Calculations on cation-codoped polar orthorhombic ZrO2 containing Sr (3.12% of cation sites) and Mo (3.12% of cation sites) (stress-free, one quasi-random Zr30SrMoO64 cell, uniform polarization reversal with oxygen crossing the cation planes, through Pbcm) with r²SCAN (remark: the same calculation in r2SCAN+rVV10 missed its lab check; real films switch at far lower fields) yield an intrinsic switching field from the maximum slope of the energy path, forward of 14.8 MV/cm and a backward intrinsic coercive field (maximum-slope estimate from the switching path) of 14.6 MV/cm.
With RPBE on rescaled r2SCAN geometries, we obtain for cleavage along a (100) plane doped with V at Mo sites in Mo (Im-3m, no. 229) (2.52 V per nm² or 1 per 4 primitive cells of the plane, neutral cell, cut between atomic planes 1.58 Å apart) (remark: not checked against measurements; may be of another magnetic state) an ideal work of separation to form two relaxed surfaces of 6.04 J/m^2.
With RPBE on rescaled r2SCAN geometries, we obtain for the V_Si–Ar complex in RhSi (Pnma, no. 62) (remark: not checked against measurements; the small cell strains the interstitial, raising its energy) a base-10 logarithm of the number of vacancies per host atom needed to bind half of the argon atoms at 100 °C of -58.9, a base-10 logarithm of the number of vacancies per host atom needed to bind half of the argon atoms at 400 °C of -32.8 and a base-10 logarithm of the number of vacancies per host atom needed to bind half of the argon atoms at 800 °C of -20.7.
Calculations on gaseous n-C3F7 (name: heptafluoropropyl radical) with G0W0@ωB97X-D3(BJ)//ωB97X-D3(BJ) (remark: not checked against measurements) yield a binding energy of occupied level 7 counted down from the HOMO, degenerate levels counted once of 17.1 eV, a binding energy of occupied level 8 counted down from the HOMO, degenerate levels counted once of 17.6 eV, a binding energy of occupied level 9 counted down from the HOMO, degenerate levels counted once of 17.9 eV, a binding energy of occupied level 10 counted down from the HOMO, degenerate levels counted once of 18.5 eV, a binding energy of occupied level 11 counted down from the HOMO, degenerate levels counted once of 19.5 eV and a binding energy of occupied level 12 counted down from the HOMO, degenerate levels counted once of 19.9 eV.
Calculations on a pair made of a carbon-on-oxygen substitution and a strontium-on-hafnium substitution (C_O–Sr_Hf) in HfZrO4 (Pc, no. 7) (polar orthorhombic phase, Hf and Zr in alternate (001) planes, charge +1, spin 1/2, on the O site with 2 Hf and 2 Zr at a mean 2.19 Å, about C1 symmetry, nucleus: Zr with 7 O at 2.01 to 2.31 Å, 3.26 Å from the atom with the most spin) with HSE (remark: this charge is never the stable one; the isotropic part lacks core polarization) yield a ⁹¹Zr anisotropic hyperfine coupling constant b (A∥ = a + 2b) of -2.07 MHz.
With rev-vdW-DF2//r2SCAN+rVV10, we obtain for the reaction O-H* + O-GeCl3* → (O)2GeCl2* + HCl (later ligand exchange; following O-H* + GeCl4 → O-GeCl3* + HCl; the grafted Ge is bonded to one O of the surface) on amorphous SiO2 surface bearing 4.1 OH groups per nm² (1.45 nm² cell) (remark: not checked against measurements; one patch of a glass that a learned potential made) a reaction energy to the separated products of 0.71 eV, an energy change of reaction to the separated products at the most favorable site identified of 0.58 eV, an energy of reaction to the adsorbed products (desorption not included) of 0.45 eV and a desorption energy of the gaseous product of 0.26 eV.
Calculations on Sb_Mg-doped MgZnO2 (Pmc21) at 12.5% site fraction, 2.6×10²¹ Sb/cm³ (ordered alloy, periodic array of neutral dopants, at the undoped r2SCAN lattice, site symmetry m) with r²SCAN (remark: not checked against measurements; the host is distorted throughout the cell; another form is close in energy, and other methods may prefer it) yield a mean nearest-neighbour distance of antimony of 2.265 Å, a shortest nearest-neighbour bond length at the antimony atom of 2.077 Å, a longest bond length around Sb of 2.569 Å, a Sb offset from the regular lattice position of 0.31 Å, a net magnetic moment per dopant of 1 Bohr magnetons and an avg. NN bond length of the replaced host atom (undoped) of 1.964 Å.
Calculations on RhAl (Pm-3m, no. 221) (in tension along [111], other stresses relaxed) with r²SCAN yield a volume change at 1% tensile strain of 0.5 %, a volume change at 2.5% tensile strain of 1.2 %, a volume change at 5% tensile strain of 2.4 %, a volume change at 7.5% tensile strain of 3.5 %, a volume change at 10% tensile strain of 4.6 % and a volume change at 12.5% tensile strain of 5.7 %.
With RPBE//r2SCAN+rVV10, we obtain for the reaction Ga(N2H4)* + 3 F* → Ga vacancy + GaF3(N2H4)(g) at a top Ga atom (originally bonded to 5 F) on GaF3(01-12) at its fivefold site (2.01 nm² cell) (remark: not checked against measurements) a desorption energy (E_des) of the etch product of 2.59 eV.
With r²SCAN, we obtain for an O atom (bonded to 2 In and 2 Zn; 3.40 Å from the defect) at an O vacancy holding one H (charge -1; as H on metal; the missing O was bonded to 1 In and 3 Zn; nearest metals Zn at 1.6 Å, Zn at 1.9 Å, In at 2.1 Å, Zn at 2.5 Å and Zn at 3.1 Å) in amorphous In-Zn-O with In:Zn = 1:5 (remark: such values missed their lab check; a learned potential made the glass; it may ionize in a larger cell; metals trap two of the electrons, and in HSE06 such forms are almost never as stable as charge +1; the sign means little, as η is near 1) an oxygen-17 quadrupolar coupling C_Q of -2.67 MHz and a quadrupole asymmetry parameter η of 0.90.
With rev-vdW-DF2, we obtain for the band of the N-C stretch of CH3 bonded to N (mixed with the N-C stretch of CH2 bonded to C and N; C-C stretch of CH3 bonded to C; the highest in wavenumber of 3 such; one mode per cell) at the reacting site after the step N-H* + Hf(NEtMe)4 → N-Hf(NEtMe)3* + HNEtMe on β-Si3N4(0001) with 6.0 NH2 and 6.0 NH per nm² (1.5 nm² cell) (remark: such values missed their lab check in r2SCAN+rVV10; the product may have lower forms) a harmonic frequency of 1104 cm^-1.
Calculations on a Zn atom (neighbours O at 1.88, 1.96 and 1.97 Å; nearest metal Zn at 2.87 Å; 2.32 Å from the defect) at an O vacancy with one H 4.1 Å away (charge 0; as H on metal; the missing O was bonded to 1 In, 1 Ga and 1 Zn; the metals nearest to the vacant site are In at 2.2 Å, Zn at 2.3 Å, In at 2.5 Å, Zn at 2.5 Å and Zn at 3.2 Å) in InGaZnO4 (amorphous, quench rate = 3 K/ps) with HSE06 on r2SCAN geometries (remark: a learned potential made the glass; the structure isn't a minimum in HSE06; it may ionize in a larger cell; this form is never the stable one in HSE06) yield a s-orbital spin population in the atom's PAW sphere of 0.011 electrons, an atomic p spin population (PAW sphere) of 0.007 electrons and a d-orbital spin population in the atom's PAW sphere of 0.006 electrons.
Calculations on a Zn atom (bonded to 4 O; 2.57 Å from the defect) at an O vacancy (charge +2; the missing O was bonded to 2 In and 1 Zn; nearest metals Zn at 2.4 Å, Zn at 2.6 Å, In at 2.7 Å, In at 3.0 Å and In at 3.1 Å) in amorphous InGaZnO_x (In/Ga/Zn molar ratio 2/1/3) with HSE06 on r2SCAN geometries (remark: such values missed their lab check; a learned potential made the glass) yield a ⁶⁷Zn NMR quadrupolar coupling parameter C_Q of 17.7 MHz.
Calculations on a tetragonal BaTiO3(001) thin film (space group P4mm) with platinum (001) top and bottom electrodes shorted together (25 cation planes thick, ending in BaO, fcc Pt strained to fit the film, abrupt single-domain model) with r2SCAN+rVV10 (remark: not checked against measurements) yield a zero-field polarization along the film normal for the mid-film geometry of 37.3 μC cm⁻², a D (mid-film) of 37.8 μC cm⁻², an out-of-plane strain at the film centre with respect to bulk constrained to the same in-plane lattice of 0.3 % and a mean bulk cation–anion polar displacement along the out-of-plane direction of 0.14 Å.
Calculations on a pair made of a manganese-on-gallium substitution and a phosphorus-on-nitrogen substitution (Mn_Ga–P_N) in wurtzite GaN (P63mc, no. 186) (charge +2, spin 1, about C3v symmetry, nucleus: Mn with 3 N at 1.80 Å and 1 P at 2.16 Å, part of the defect and with the most spin) with DD-PBE0 on HSE06 geometries (remark: transition-metal guests' couplings missed their lab check; the orbital term is left out, and may be large) yield an isotropic hyperfine constant a of ⁵⁵Mn of -60.5 MHz and an axial hyperfine constant b(⁵⁵Mn) (A∥ = A_iso + 2b) of 41.5 MHz.
With HSE, we obtain for a Si dangling bond with N_3 back-bonding and an added F, near the Si3N4/GaN interface on the polar faces (1.0 Å into the amorphous Si3N4 from interface 2, the N face, (000-1), of GaN against Si3N4) (remark: one site in one model; shallow levels aren't counted; a lower structure may be missing; the carrier is trapped on other atoms nearby) an equilibrium trap charge state with the Fermi level at E_v of GaN of 2 e and a favored charge state under n-type-limit conditions, E_F = E_C of GaN of 0.00 e.
Calculations on the clean GaAs(110) surface with an adsorbed Mn_3 cluster (unreacted with the surface) with rev-vdW-DF2 (remark: the same calculation in r2SCAN+rVV10 missed its lab check; may include a change of the surface itself; an atom lies within the surface; rests on an intact structure that is metastable against reacting with the surface) yield a flat-lying to heaped or upright conversion energy of -0.11 eV.
Calculations on gaseous MoO2(NMe2)2 (name: bis(dimethylamido)dioxomolybdenum) with binary-encounter-Bethe (BEB) theory on G0W0 levels//ωB97X-D3(BJ) (remark: not checked against measurements) yield a total electron ionization (EI) cross-section maximum of 24.7 Å² and an electron kinetic energy at the ionisation cross-section peak (E_peak) of 80 eV.
Calculations on the α-hydrogen elimination Ru(C2H5)Cp(CO)2* → Ru(CH3CH)Cp(CO)2* + H* over Ru(10-15) precovered with 4.1 C2H5 per nm² (1.69 nm² cell) with harmonic transition-state theory on RPBE//rev-vdW-DF2 (remark: may be too fast, as any rise to the separated fragments isn't counted; the reactant is unbound in this method, so this means little) yield a decadic logarithm of the forward rate coefficient in s⁻¹ at 200 °C of 12.7, a decadic logarithm of the forward rate coefficient in s⁻¹ at 300 °C of 12.8 and a decadic logarithm of the forward rate coefficient in s⁻¹ at 400 °C of 12.9.
With RPBE on rescaled r2SCAN geometries, we obtain for an extra Br atom in amorphous Ti37Al27C36 (in one cell, at the highest saddle of the easiest endless path, with nearby atoms Ti 2.43, Al 2.45, Al 2.52, Ti 2.77 Å away, without zero-point energy) (remark: not checked against measurements; the glass itself settled at a site, which makes this unsure; a most stable site has a host atom moved to another place, and a lower one may have been missed; the chain of hops may not join up in DFT; for H in metallic glasses such barriers are mostly above the measured ones; a learned potential made the glass) an activation energy for diffusion of 3.16 eV.
With r2SCAN on HSE06 geometries, we obtain for a cobalt-on-titanium substitution (Co_Ti) in rutile (TiO2) (charge +1, spin 1, about C1 symmetry, nucleus: Ti with 6 O at 1.82 to 2.17 Å, 2.17 Å from the atom with the most spin) (remark: not checked against measurements; this charge is never the stable one; the sign means little, as η is near 1) a nuclear quadrupole coupling constant C_Q of ⁴⁷Ti of 25.1 MHz.
With RPBE//rev-vdW-DF2, we obtain for the reaction NiCp(NO)* → Ni(Cp)* + NO* on Si-terminated NiSi2(111) precovered with 7.8 Cl per nm² (1.15 nm² cell) (remark: the surface itself rearranges; the layer rearranges into a higher form than its reference, and a lower one may exist; only an estimate, as no saddle converged; it binds differently on the clean surface) a ΔE_TS relative to the clean surface (gas-phase reference for both) of 2.78 eV.
Calculations on an O atom (in ClOS; bonded to S, and to Si of the surface) of reacted SOCl2 (split into ClOS (on Si) and Cl (on Si)) on Si(111), with one H on each top Si atom (coverage 0.87 per nm²) with r2SCAN on r2SCAN+rVV10 geometries (remark: other products may be lower) yield a ground-state Bader charge of O of -1.38 e, a final-state Bader charge of O, including the core-hole charge of -0.84 e and a Bader electrons gained by the adsorbate upon core-hole creation (overestimates the charge transfer) of 0.19.
Calculations on Ga on Ti's site in amorphous Ti38B25N37 (mean over sites) with RPBE on r2SCAN geometries (remark: not checked against measurements; a learned potential made the glass) yield a substitution energy relative to bulk Ga and bulk Ti of 3.24 eV.
With HSE06 on r2SCAN geometries, we obtain for Be_Ga at the Sb core of the 30° Shockley partial dislocation in GaSb (F-43m, no. 216) (Burgers vector 1/6⟨112⟩, line along ⟨110⟩, glide plane (111), core structure: glide set, with its core atoms paired along the line, one defect per 17.3 Å of line) (remark: the same calculation in r2SCAN missed its lab check in Si; includes the potential of a charged line, which depends on the cell; an electronic state is unsure) an E_b to the dislocation (q = -1, E_b > 0 attractive) of 0.20 eV.
Calculations on an In atom (neighbours O at 2.13, 2.16, 2.19 and 2.20 Å; H at 1.83 Å; nearest metal Ga at 3.04 Å; 1.82 Å from the defect) at an O vacancy holding one H (charge -1; as H on metal; the missing O was bonded to 4 In; nearest metals In at 2.0 Å, In at 2.2 Å, In at 2.4 Å, In at 2.6 Å and Ga at 3.4 Å) in amorphous In-Ga-O with In:Ga = 2:1 with LAK on r2SCAN geometries (remark: such values missed their lab check, which had only other elements; a learned potential made the glass; it may ionize in a larger cell; metals trap two of the electrons, and in HSE06 such forms are almost never as stable as charge +1; includes a lasting rearrangement of the glass) yield a ¹¹⁵In quadrupole coupling C_Q (eQV_zz/h) of -181 MHz and a quadrupole asymmetry parameter η of 0.87.
Calculations on interstitial He at the 1/2⟨111⟩ edge dislocation in Ta (Im-3m) (Burgers vector 1/2⟨111⟩, line along ⟨112⟩, glide plane (110), one defect per 8.0 Å of line) with GGA-PBEsol yield a He nearest-neighbour distance at the dislocation core of 2.00 Å, a Löwdin atomic charge of He at the dislocation core of 0.20 e, a core-centre distance of the minimum-energy site of 1.6 Å and a Voronoi excess volume of its most favourable core site before segregation of 4.9 %.
Calculations on Be on Si's site next to Ti on Si's site in 4H-SiC (P63mc) (4H polytype, charge -1, spin 1/2, on the hexagonal site of Si and the quasi-cubic site of Si, about C1 symmetry, nucleus: Ti with 4 C at 1.95 to 2.06 Å, part of the defect, 4.42 Å from the atom with the most spin) with HSE yield a local spin population from Voronoi analysis of 0.014 electrons, a PAW-sphere p spin population of the atom of 0.001 electrons and a d-orbital spin population in the atom's PAW sphere of 0.013 electrons.
Calculations on the reaction Sn(OH)2* + F* + H2O(g) → Sn(OH)3* + HF(g) at a top Sn atom (originally bonded to 6 F) on SnF4(001) (1.65 nm² cell) with ωB97M-V//r2SCAN+rVV10 (remark: not checked against measurements) yield an energy of reaction for ligand uptake of -0.01 eV.
Calculations on the reaction O-H* + Zr(NMe2)4 → O-Zr(NMe2)3* + HNMe2 (first ligand exchange) on hydroxylated wurtzite ZnO(10-10), with 3.0 terminal OH, 3.0 bridging OH and 3.0 H2O per nm² (1.34 nm² cell) with HSE06-D3(BJ)//r2SCAN+rVV10 (remark: not checked against measurements) yield an E(separated products) − E(separated reactants) of -1.60 eV, a ΔE_rxn from the separated reactants to the separated products, at the most favourable site found of -1.79 eV, an energy of reaction from isolated reactants to adsorbed products, before any product desorbs of -1.61 eV and a desorption energy of the gaseous product of 0.01 eV.
Calculations on one H2 molecule in a-Y2Si2O7 (at one cell's bottleneck, in a ring of 2 Y, 3 Si and 5 O atoms, centred 1.72 Å from the nearest atom of the undisturbed glass, closest contact H to O 2.18 Å, at the transition state) with r2SCAN+rVV10 (remark: a learned potential made the glass) yield a q_Bader(molecule) of -0.02 e, a guest molecule bond length of 0.738 Å, a largest atomic displacement u_max (glass atoms only) of 0.52 Å and an energy cost of deforming the glass of 0.38 eV.
Calculations on the binding of C6H5NO2 to [Ge(OH)4] in water to give [Ge(C6H4NO2)(OH)3(H2O)] (ligand, in any protonation state: picolinate) with PBE0-D3(BJ)/SMD//B3LYP-D4 with no outer waters (remark: not checked against measurements, and ωB97M-V/SMD's mean absolute error on binding constants is 9.3 log units) yield a log_10 K (25 °C) of -2.7.